K2NaInBr4 (space group P2/m) by r2SCAN -> mean electron mass 0.60 electron masses
rhombohedral ordered SnP0.5As0.5 (space group R3m) by PBEsol -> mean electron mass 0.37 electron masses
tetragonal Na2CdSnSe4 (space group I-4) by r²SCAN+D3(BJ)-ATM -> mean electron mass 0.26 electron masses
monoclinic Cu2AlGaSe2Te2 (space group C2) by SCAN+rVV10 -> mean electron mass 0.10 electron masses
tetragonal ordered Sn0.8Ge0.2Se (space group I4) by SOGGA11 (remark: doubtful: the gap is so narrow that the bands may be inverted) -> mean electron mass 0.11 electron masses
trigonal KNaCu2Se2 (space group P-3m1) by r2SCAN -> mean electron mass 0.11 electron masses
CsNaAg2Te2 (space group P-3m1) by MS-PBEl -> mean electron mass 0.08 electron masses
monoclinic Cu3ScAl2O6 (space group C2/m) by PBEsol -> mean electron mass 0.67 electron masses